Calculated properties

## MgO(100) with each replaced O exchanged for 2 F, 2.8 per nm², starting from the bare surface, recoil ejection of Mg from the surface, outermost surface Mg, 4-fold coordinated to F, one run after a 16.22 eV kick straight out along the normal, lateral cell area 1.41 nm², 0 K
r2SCAN molecular dynamics results
local magnetic moment in the atomic spheres of the Mg at 4.79 fs: 0.00 μ_B
local magnetic moment in the atomic spheres of the Mg at 9.8 fs: 0.00 μ_B
local magnetic moment in the atomic spheres of the Mg at 14.41 fs: 0.00 μ_B
local magnetic moment in the atomic spheres of the Mg at 20.87 fs: 0.08 μ_B
local magnetic moment in the atomic spheres of the Mg at 28.7 fs: 0.19 μ_B
local magnetic moment in the atomic spheres of the Mg at 36.25 fs: 0.22 μ_B